vanadium disulfide (space group P-3m1) was studied in PBE+D3(BJ), where its density of states within about 0.2 eV of the Fermi energy equals 0.686 states/eV per atom and its average band velocity magnitude at EF equals 3.403 10⁵ m/s.
The (10-10) face of cinnabar-type mercuric selenide (thickness t = 6.2 Å) was studied in DFT-PBEsol, where its γ_surf equals 0.3 J m⁻².